Simulation summary

Crystal & Case & Theory & Remark & D(0 K) [eV] \\
\hline
the gas-phase dissociation AuMe(CNMe)⁻ → AuMe + CNMe⁻ (as loosely held pieces) & CNMe: methyl isocyanide & ωB97M-V//ωB97X-D3(BJ) & not checked against measurements & 2.10 \\